Crystal  Symmetry  Case  Theory  Result  measured
As2CsIn3Se2  I-4m2  -  r2SCAN+rVV10  energy of formation -0.73 eV per atom  -
BaCrO2  Cmcm  -  r2SCAN+U+rVV10  density 5.51 g/cm³; energy above competing phases 81 meV/atom  -
N6Sr  I4/mmm  -  r²SCAN  density 2.58 g/cm³; cohesive energy 4.55 eV/atom  N6Sr (Fddd): density = 2.73 g/cm³
BCsS2  Immm  -  r2SCAN+rVV10  density 2.91 g/cm³; energy above competing phases 48 meV/atom; cohesive energy 4.30 eV/atom  -
InF3  Im-3  no spin  PBE  theoretical least direct gap 3.94 eV  InF3 (R-3c): band gap = 8.2 eV
CaFe2O4  R3m  -  r²SCAN  density 4.26 g/cm³; cohesive energy 5.29 eV/atom  CaFe2O4 (Pnma): density = 4.68 g/cm³
Cl2V  P-31c  -  r2SCAN+rVV10  energy of formation -1.73 eV per atom  Cl2V (P-3m1): formation enthalpy = -452 kJ/mol, or -1.562 eV/atom
CdHg2O2  C2/m  -  r2SCAN+rVV10  net moment 0.00 μB per atom  -
Bi3CsF12Na2  P3  -  PBE  energy of formation -2.52 eV per atom  -
HfPt2Sn  P6_3/mmc  -  PBE  net moment 0.00 μB per atom  -
Br2Cs2I5Tl3  Pmmm  -  r2SCAN+rVV10  net moment 0.00 μB per atom  -
RbKNaSb  P-3m1  -  HSEsol  volume 38.3 Å³ per atom  -
Al2Mg2SbSe5  R-3m  -  HSE06  theoretical least direct gap 1.08 eV  -
PN2H  P1  -  r²SCAN  volume 14.0 Å³ per atom  -
In3S2SbSe  P3m1  -  r2SCAN+rVV10  volume 28.6 Å³ per atom  -
AlF6Sc  Fm-3m  -  PBE0  energy of formation -3.98 eV per atom  -